Compound, Space group, Method, DOS at EF with SOC [per eV per atom]
MnSb3(PO4)4, Pm, r²SCAN+U, 0.15
Al2HgMg3Y2Gd, "Amm2, orthorhombic", DFT (r2SCAN), 0.44